bare molybdenum (110) substrate, band of the C-C stretch of CH2 bonded to C and Ru (mixed with the C-C stretch of CH3 bonded to C; one mode per cell) at the reacting site after the step Ru(dmbd)(CO)3 → Ru(dmbd)(CO)2* + CO* (dmbd = 2,3-dimethylbutadiene), 1.1 nm² per periodic cell by r2SCAN+rVV10 (remark: such values missed their lab check in r2SCAN+rVV10; the product may have lower forms) → harmonic vibrational frequency 1286 cm⁻¹
β-Si$_3$N$_4$(0001) with surface densities of 6.0 nm⁻² for NH$_2$ and 6.0 nm⁻² for NH, loss peak (mostly the N-H stretch of hydrogen-bonded NH2 bonded to Hf and Si; the higher in wavenumber of 2 such) in the infrared difference spectrum (after less before, reacting groups only, field normal to the surface, 20 cm-1 line width) of the step N-HfCl2(NH2)* + NH3 → N-HfCl(NH2)2* + HCl (earlier: HfCl4 binds at N-H and loses Cl as HCl, then NH3 replaces the grafted group's Cl with NH2, releasing HCl), 1.5 nm² per periodic cell by r2SCAN+rVV10 (remark: such values missed their lab check in r2SCAN+rVV10; the product may have lower forms) → harmonic vibrational frequency 3364 cm⁻¹
(101) surface of α-cristobalite SiO$_2$ with 4.9 Q³ silanols/nm², band of the Si-O stretch of O bonded to Hf and Si (mixed with the Hf-O stretch of O bonded to Hf and Si; one mode per cell) at the reacting site after the step O-HfCl3* + H2Se → O-HfCl2(SeH)* + HCl (earlier: HfCl4 binds at O-H and loses Cl as HCl), 1.6 nm² per periodic cell by r2SCAN+rVV10 (remark: such values missed their lab check in r2SCAN+rVV10; the product may have lower forms) → harmonic vibrational frequency 1027 cm⁻¹, ω$_{harm}$ (D in place of H) 1028 cm⁻¹
hydroxylated m-HfO$_2$(001) (7.6 μ-OH per nm²), band of the antisymmetric Hf-O stretch of O bonded to three Hf (the 3rd highest in wavenumber of 3 such; one mode per cell) at the reacting site after the step O-H* + O-HfCl3* → (O)2HfCl2* + HCl (earlier: HfCl4 binds at O-H and loses Cl as HCl; one surface proton had also moved), 1.1 nm² per periodic cell by r2SCAN+rVV10 (remark: such values missed their lab check in r2SCAN+rVV10; the product may have lower forms; less sure, as it couples to atoms that were held) → harmonic vibrational frequency 599 cm⁻¹